First-principles data

DFT (PBEsol) gives Sn₂GeSi₃C₂ (space group Pmm2) an electronic density of states near the Fermi level (within about 0.4 eV) of 0.300 states/eV per atom and an energy relative to the composition-weighted average of Ge₃Si₃C₂ and Sn₃Si₃C₂ in their Pmm2 forms of 50.19 meV per atom.